Simulation summary

We ran transition-state theory on rev-vdW-DF2//r2SCAN+rVV10 on the reaction Ge-H* + Hf(NMe2)4 → Ge-Hf(NMe2)3* + HNMe2 (Hf(NMe2)4 = tetrakis(dimethylamido)hafnium) on Ge(100) (2×1) reconstructed surface with every dimer atom capped by one H (1.28 nm² supercell, gas pressure 10 Pa) (remark: this method missed its lab check on sticking probabilities) and found that its log10 of the net rate per site in s⁻¹, ignoring competing reactions (150 °C) is 1.2, its log10 of the net rate per site in s⁻¹, ignoring competing reactions (250 °C) is 0.5, its log10 of the net rate per site in s⁻¹, ignoring competing reactions (350 °C) is 0.0 and its log10 of the net rate per site in s⁻¹, ignoring competing reactions (450 °C) is -0.3.
When the reaction [C4H9S]* + Mo(NMe2)4 → NMe2* + [C4H9S]Mo(NMe2)3 (Mo(NMe2)4 = tetrakis(dimethylamido)molybdenum) at a full inhibitor layer of butanethiol (bound by BuSH → C4H9S* + ½ H2; 6.1 per nm²) on clean W(110) (1.48 nm² supercell, gas pressure 10 Pa) is calculated with transition-state theory on r2SCAN+rVV10 (remark: not checked against measurements; a structure isn't fully relaxed; an inhibitor lifts off the surface, over an unknown barrier; from a constrained structure, not a true saddle; its electronic state is in doubt; the final products' energy is unknown; with estimated vibrations), the log10 of the net rate per site in s⁻¹, ignoring competing reactions (150 °C) is -95.7, the log10 of the net rate per site in s⁻¹, ignoring competing reactions (250 °C) is -78.6 and the log10 of the net rate per site in s⁻¹, ignoring competing reactions (350 °C) is -66.9.